compound  space group  system  theory  remark  result
the reaction Ta((CH3)3CN)(N(CH3)2)2(NH3)* → Ta((CH3)3CN)(N(CH3)2)2(NH2)* + H* on N-terminated ε-TaN(10-11)  -  -  harmonic transition-state theory on r2SCAN+rVV10//rev-vdW-DF2  the same calculation in rev-vdW-DF2 missed its lab check on barriers  log10 of the forward rate constant in s⁻¹ (200 °C) 5.7; log10 of the forward rate constant in s⁻¹ (300 °C) 6.9; log10 of the forward rate constant in s⁻¹ (400 °C) 7.7; log10 of the backward rate constant in s⁻¹ (300 °C, per site at unit coverages) -3.4
alpha-quartz SiO2  P3221  Zr on Si's site next to interstitial O, charge -2  r2SCAN  such values missed their lab check; the frozen core may make Si's shifts 10 to 20% too large  initial-state Si 2p binding-energy shift from the perfect crystal (one atom 1.4 Å from the defect's centre) -2.14 eV; initial-state Si 2p binding-energy shift from the perfect crystal (one atom 3.3 Å from the defect's centre) -1.41 eV; initial-state Si 2p binding-energy shift from the perfect crystal (one atom 3.8 Å from the defect's centre) -1.90 eV